Task: estimate the PBE result for the Si(O)–O–Si dimer capped with H (left) and SH (right) at a strain of +1%.
Answer: steric and strain contribution to the energy 0.69 eV per dimer and ionization potential 4.91 eV

Q: What does PBE give for a +1%-strained surface of H3CO–Si–Si–Br dimers?
A: The steric and strain contribution to the energy is 0.09 eV per dimer and the ionization potential is 4.57 eV.

Q: What does PBE give for H2N–Si(CH2)–Si–Cl dimers at +1.5% strain?
A: The steric and strain contribution to the energy is 1.05 eV per dimer and the ionization potential is 4.25 eV.

Task: estimate the PBE result for H3C–Si–NH–Si–F dimers.
Answer: steric and strain contribution to the energy 0.26 eV per dimer and ionization potential 4.15 eV